Calculated properties

| crystal | symmetry | case | method | remark | net spin magnetisation per cell [Bohr magnetons] | maximum site-projected spin moment [Bohr magnetons] |
|---|---|---|---|---|---|---|
| stannite Cu2CdSnTe4 | - | Mn_Cu, 25% Mn | HLE17 | doubtful: the moment doesn't fit the electron count, so bands are partly filled on this k-mesh | 4.27 | 4.399 |
| CsNa2H3 | Immm, No. 71 | Ca_Na, 1 in 18 | r2SCAN+rVV10 | - | 1 | 0.079 |